DFT results

DFT (PBEsol) predicts that gadolinium hafnium oxide (Gd3HfO) in P-4m2 has an atomic volume of 21.9 A^3/atom.

r²SCAN+SOC gives Zr3Ti3Sn2Si in P-62m an atomic volume of 19.8 A^3/atom.

PET-OMat-S (machine-learned potential) predicts that TaAu2Al intermetallic in P6_3/mmc has an atomic volume of 18.0 A^3/atom.

DFT (PBEsol) predicts that KBeSb in P63/mmc has an atomic volume of 26.8 A^3/atom.

DFT (r2SCAN) gives CdTl4P4S in R3m (at 1 gigapascals) an atomic volume of 26.8 A^3/atom.

hybrid DFT (HSE06) predicts that rubidium indium scandium sulfide (Rb2InScS4) in P-3m1 has an atomic volume of 24.8 A^3/atom.

DFT (r2SCAN) predicts that potassium rubidium palladium oxide (KRbPdO2) in C2/m has an atomic volume of 17.1 A^3/atom.

DFT (r2SCAN) gives lithium strontium antimonide (Li4SrSb2) in R-3m an atomic volume of 23.3 A^3/atom.